Calculated properties

Calculations on Sr2Al2O5 (Ima2) with r2SCAN+rVV10 yield a volume of 12.3 Å³ per atom.
With PBEsol, with the gap widened to HSE06's, we obtain for Mg2Sn2As3P (C2) an electronic permittivity with the gap widened to HSE06's of 9.2 and a static permittivity with the gap widened to HSE06's of 11.7.
Calculations on Na2Ca3I8 (C2/m) with HSE06 yield a formation energy of -1.67 eV per atom.
Calculations on β′-molybdic anhydride with Boltzmann equation in the hybrid HSE06 yield a share of the lattice thermal conductivity that is tunnelling between modes at 300 K by the Boltzmann equation in HSE06 of 21.80 %, a ratio of the best direction's lattice thermal conductivity to the worst's at 300 K by the Boltzmann equation in HSE06 of 2.44, a lattice thermal conductivity in its worst direction at 300 K by the Boltzmann equation in HSE06 of 3.08 W/(m K), a mean width of the phonons, as a share of their frequency, in HSE06 at 300 K of 3.6 % and a mean lattice thermal conductivity in HSE06 at 300 K of 4.74 W/(m K).